Experimentally, Y2S3 (P21/m) has a cohesive energy of 5.91 eV per atom (heats of formation). diffusion Monte Carlo on cohesion (with LDA's fixed nodes) predicts that Y2S3 in R-3c, #167 has a cohesive energy E_coh from diffusion quantum Monte Carlo of 5.90 eV atom⁻¹.
diffusion Monte Carlo on cohesion (with LDA's fixed nodes) predicts that AlBeNa3Si2O8 in P2_12_12, #18 has a cohesive energy E_coh from diffusion quantum Monte Carlo of 5.68 eV atom⁻¹.
diffusion Monte Carlo on cohesion (with LDA's fixed nodes) gives beta-TeO3 a cohesive energy E_coh from diffusion quantum Monte Carlo of 3.22 eV atom⁻¹.
diffusion Monte Carlo on cohesion (with LDA's fixed nodes) gives Sr2Sc2(B2O5)(BO3)2 in P-1 a cohesive energy E_coh from diffusion quantum Monte Carlo of 6.74 eV atom⁻¹.
diffusion Monte Carlo on cohesion (with LDA's fixed nodes) predicts that KSi2O3N in P6_322, #182 has a cohesive energy E_coh from diffusion quantum Monte Carlo of 5.75 eV atom⁻¹.
diffusion Monte Carlo on cohesion (with LDA's fixed nodes) gives chalcopyrite BeSiAs2 a cohesive energy E_coh from diffusion quantum Monte Carlo of 3.77 eV atom⁻¹.
diffusion Monte Carlo on cohesion (with LDA's fixed nodes) gives RbCO2F in Pnma, #62 a cohesive energy E_coh from diffusion quantum Monte Carlo of 4.91 eV atom⁻¹.
diffusion Monte Carlo on cohesion (with LDA's fixed nodes) predicts that CsS4 in Pbcm, #57 has a cohesive energy E_coh from diffusion quantum Monte Carlo of 2.929 eV atom⁻¹.
diffusion Monte Carlo on cohesion (with LDA's fixed nodes) predicts that BaAlBO3F2 in P6_3/m, #176 has a cohesive energy E_coh from diffusion quantum Monte Carlo of 6.15 eV atom⁻¹.
diffusion Monte Carlo on cohesion (with LDA's fixed nodes) gives Mg2PN3 in Cmc21 a cohesive energy E_coh from diffusion quantum Monte Carlo of 4.62 eV atom⁻¹.
diffusion Monte Carlo on cohesion (with LDA's fixed nodes) gives Na2H4Te2O7 in P-1 a cohesive energy E_coh from diffusion quantum Monte Carlo of 3.63 eV atom⁻¹.
diffusion Monte Carlo on cohesion (with LDA's fixed nodes) predicts that Bi2Ca4O in I4/mmm, #139 has a cohesive energy E_coh from diffusion quantum Monte Carlo of 3.85 eV atom⁻¹.
diffusion Monte Carlo on cohesion (with LDA's fixed nodes) gives SnMgP2 in I-42d, #122 a cohesive energy E_coh from diffusion quantum Monte Carlo of 3.37 eV atom⁻¹.
diffusion Monte Carlo on cohesion (with LDA's fixed nodes) predicts that beta-SrCN2 has a cohesive energy E_coh from diffusion quantum Monte Carlo of 5.69 eV atom⁻¹.
diffusion Monte Carlo on cohesion (with LDA's fixed nodes) gives AlNa3As2 in Ibam, #72 a cohesive energy E_coh from diffusion quantum Monte Carlo of 2.75 eV atom⁻¹.
Experimentally, Na2S (Fm-3m) has a cohesive energy of 2.94 eV per atom (heats of formation). diffusion Monte Carlo on cohesion (with LDA's fixed nodes) predicts that antifluorite Na2S has a cohesive energy E_coh from diffusion quantum Monte Carlo of 3.02 eV atom⁻¹.